Simulation summary

- tetragonal Ir₂Cu in I4/mcm, (001)-plane biaxial strain: +1%: PET-OMAD-S (machine-learned potential) energy relative to the unstrained cell 3.314 meV/atom, mean in-plane stress, positive in tension 3.962 GPa
- trigonal Cu₆S₄SeTe in P3m1: PBEsol density of states within about 0.4 eV of the Fermi level 0.724 states/eV per atom, shear modulus (Hill average) 13.23 GPa, Young's modulus (Hill average) 37.78 GPa, elastic constant C11 98.45 GPa, elastic constant C12 78.90 GPa, elastic constant C13 77.53 GPa